| Compound | Symmetry | Case | Functional | Bulk modulus [GPa] |
|---|---|---|---|---|
| ordered Cd$_{0.5}$Zn$_{0.25}$Hg$_{0.25}$S$_{0.5}$Se$_{0.5}$ | Pm, No. 6 | (1,1) superlattice | Stillinger-Weber (force field) | 64 |